Computed values

GGA-PBE run on GeBi2Te4, sheet, -1.6% uniaxial strain in its plane, at right angles to a shortest lattice vector finished: hole mass (harmonic mean over directions) = 0.772 m_e, energy relative to the unstrained cell = 1.619 meV/atom, uniaxial stress, positive in tension = -1.251 N/m
GGA-PBE run on rhombohedral La2TiCo16 [R3m] finished: volume = 13.3 Å³ per atom
PET-MAD-S 1.6 (machine-learned potential) run on monoclinic K2BiCPO7 [P21/m], +1.5% uniaxial strain along [100] finished: volume = 17.2 Å³ per atom
GGA-PBEsol run on cubic PdS2 [Pa-3], on the lattice of PdSe2 finished: density of states within about 0.4 eV of the Fermi level = 0.603 states/eV per atom